* orthorhombic SnHfSi2O8 in Imm2, +1.6% equibiaxial strain in (001): DFT-r2SCAN longest Hf–neighbour distance in the first coordination sphere 2.055 Å, lattice strain perpendicular to the (001) planes -0.807 %
* rhombohedral MnGeO3 in R3c: DFT-PBE (remark: doubtful: the gap is so narrow that the bands may be crossed or inverted) calculated E_g 0.06 eV
* rhombohedral Zr4WSi5 (zirconium tungsten silicide) in R-3m, pressurized to 4 GPa: DFT-r2SCAN ΔV/V -2.883 %
* HfPtSSe3, freestanding sheet: GLLB-SC calculated E_g 1.03 eV